r²SCAN+rVV10 run on GaN(0001):H, neutral Zn atom on Ga's site, 75% H coverage of the top-layer atoms, lateral cell area 1.05 nm² (remark: this method missed its lab check; the polar slab has an unscreened field) finished: segregation energy from the fifth atomic layer to the top atomic layer (a covered site) (negative if favourable) = 0.01 eV, segregation energy from the fifth atomic layer to the top atomic layer (a threefold site) (negative if favourable) = -0.52 eV, segregation energy from the fifth atomic layer to the third atomic layer (negative if favourable) = 0.01 eV
rev-vdW-DF2//r²SCAN+rVV10 run on H-terminated AlN(0001)-(2×2) with N adatoms, neutral Sc atom on Al's site, 1.00 nm² simulation cell (remark: r2SCAN+rVV10 missed its lab check) finished: segregation energy from the fifth atomic layer to the top atomic layer (a covered site) (negative if favourable) = 0.32 eV, segregation energy from the fifth atomic layer to the top atomic layer (a site that bears an adatom) (negative if favourable) = -1.01 eV, segregation energy from the fifth atomic layer to the third atomic layer (negative if favourable) = -0.90 eV
rev-vdW-DF2//r²SCAN+rVV10 run on H-covered AlN(0001), neutral In atom on Al's site, H on three top atoms in four, 1.00 nm² cell (remark: r2SCAN+rVV10 missed its lab check; includes a rearrangement of the surface) finished: segregation energy from the fifth atomic layer to the top atomic layer (a covered site) (negative if favourable) = -1.19 eV, segregation energy from the fifth atomic layer to the top atomic layer (a threefold site) (negative if favourable) = -0.62 eV, segregation energy from the fifth atomic layer to the third atomic layer (negative if favourable) = 0.02 eV
rev-vdW-DF2//r²SCAN+rVV10 run on GaN(0001):H, neutral Be atom on Ga's site, 75% H coverage of the top-layer atoms, lateral cell area 1.05 nm² (remark: r2SCAN+rVV10 missed its lab check; the polar slab has an unscreened field) finished: segregation energy from the fifth atomic layer to the top atomic layer (a covered site) (negative if favourable) = 0.29 eV, segregation energy from the fifth atomic layer to the top atomic layer (a threefold site) (negative if favourable) = -0.54 eV, segregation energy from the fifth atomic layer to the third atomic layer (negative if favourable) = -0.04 eV
HSE06-D3(BJ)//r²SCAN+rVV10 run on GaN(0001):H, neutral Sc atom on Ga's site, 75% H coverage of the top-layer atoms, lateral cell area 1.05 nm² (remark: r2SCAN+rVV10 missed its lab check) finished: segregation energy from the fifth atomic layer to the top atomic layer (a covered site) (negative if favourable) = 0.86 eV, segregation energy from the fifth atomic layer to the top atomic layer (a threefold site) (negative if favourable) = -0.22 eV, segregation energy from the fifth atomic layer to the third atomic layer (negative if favourable) = 0.07 eV
RPBE//r²SCAN+rVV10 run on GaN(000-1):H, neutral O atom on N's site, 75% H coverage of the top-layer atoms, lateral cell area 1.05 nm² (remark: r2SCAN+rVV10 missed its lab check; the polar slab has an unscreened field) finished: segregation energy from the fifth atomic layer to the top atomic layer (a covered site) (negative if favourable) = 0.89 eV, segregation energy from the fifth atomic layer to the third atomic layer (negative if favourable) = -0.03 eV
rev-vdW-DF2//r²SCAN+rVV10 run on H-covered GaN(0001), neutral Al atom on Ga's site, H on three top atoms in four, 1.05 nm² cell (remark: r2SCAN+rVV10 missed its lab check) finished: segregation energy from the fifth atomic layer to the top atomic layer (a covered site) (negative if favourable) = 0.57 eV, segregation energy from the fifth atomic layer to the top atomic layer (a threefold site) (negative if favourable) = 0.36 eV, segregation energy from the fifth atomic layer to the third atomic layer (negative if favourable) = 0.01 eV
rev-vdW-DF2//r²SCAN+rVV10 run on H-covered GaN(000-1), neutral C atom on N's site, H on three top atoms in four, 1.05 nm² cell (remark: r2SCAN+rVV10 missed its lab check; the polar slab has an unscreened field) finished: segregation energy from the fifth atomic layer to the top atomic layer (a covered site) (negative if favourable) = -0.35 eV, segregation energy from the fifth atomic layer to the top atomic layer (a threefold site) (negative if favourable) = -0.48 eV, segregation energy from the fifth atomic layer to the third atomic layer (negative if favourable) = -0.18 eV